Compound & Space group & Functional & Remark & Highest phonon wavenumber at q = 0 (without LO–TO splitting) [cm-1] \\
\hline
SrCaCuO3 & Imm2 & r2SCAN & without LO-TO splitting & 584 \\
RbAlAs2O7 & P-1 & r2SCAN & without LO-TO splitting & 996 \\
Al4S7Sn & Pc & r2SCAN & without LO-TO splitting & 520 \\
B3 BeS & - & r2SCAN & without LO-TO splitting & 564 \\
CsFe(SO4)2 & P-3 & r²SCAN+U & without LO-TO splitting & 1265 \\
CaCuLaS2Se & Cmcm & r2SCAN & without LO-TO splitting & 284 \\
CoMnO6Se & C2/c & r²SCAN+U & without LO-TO splitting & 719 \\
Cu3ZnF8 & P1 & r2SCAN & without LO-TO splitting & 587 \\
Ba3Ga2Al3 & P63/mmc & r2SCAN & without LO-TO splitting & 272 \\
InLaO3 & R-3c & r2SCAN & has imaginary modes; without LO-TO splitting & 647 \\
BiCoF6 & P-1 & r²SCAN+U & without LO-TO splitting & 554 \\
RbSe2V & Fddd & r²SCAN+rVV10 & without LO-TO splitting & 344 \\
BaO12Sr3Ti4 & P4/mmm & r2SCAN & has imaginary modes; without LO-TO splitting & 777 \\
half-Heusler CoSnV & F-43m & r2SCAN & without LO-TO splitting & 266 \\
Ca2MgMnSe4 & P2/m & r2SCAN & without LO-TO splitting & 274 \\
TcCl4 & Pbca & r²SCAN+rVV10 & without LO-TO splitting & 410 \\